First-principles data

[r²SCAN-D4//ωB97X-D3(BJ)] gas-phase dissociative ionization e⁻ + pyrrolidine → NC4H8⁺ (rearranged) + H + 2 e⁻: reaction threshold energy from thermochemistry at 0 K = 8.97 eV